(cyclopentadienyl)tris(dimethylamido)hafnium adsorbed on a full inhibitor layer of benzotriazole (bound by benzotriazole + OH* → C6H4N3* + H2O; 4.2 per nm²) on a-HfO<sub>2</sub> (6.7 OH/nm²) (1.19 nm² cell) was studied in r2SCAN+rVV10 (remark: one patch of a glass that a learned potential made), where its shortest distance from the molecule's Hf to an inhibitor's H equals 3.06 Å, its height of the precursor's Hf above the undisturbed layer's top heavy atom equals 1.5 Å and its net Bader charge of the adsorbed molecule equals 0.01 e.